Simulation summary

According to r²SCAN, MnNi4In (F-43m, #216) has a nearest neighbours (Ni–Ni) of 2.38 Å, a nearest neighbours (Mn–Ni) of 2.79 Å and a nearest neighbours (Ni–In) of 2.79 Å.
According to r²SCAN, ScNb2Ga2 (P4/mbm, #127) has a net moment of 0.16 μB per atom.
According to HSE, Tl4RhSbCl12 (P4/mmm) has a computed band gap of 1.47 eV.
At the r²SCAN level, Mo6Mn6P7 (P-6, #174) shows a states at the Fermi level of 0.39 per eV per atom.